Computed values

Calculations on the (2-1-13) surface of Sc3ON [R-3] with r2SCAN yield a γ_surf of 1.35 J m⁻². Calculations on cubic Hf₃Si [Pm3̄n] with r2SCAN yield a calculated energy gap of 0.00 eV. Calculations on Y5Ir2Bi [I4/mcm] (compare: mixture) with LDA against the same mixture relaxed again yield a formation energy with respect to competing phases (LDA) of 27 meV per atom. With r2SCAN, we obtain for tetragonal Ir₂Sm₅O₁₂ [I4₁/a] a volume of 13.1 Å3/atom.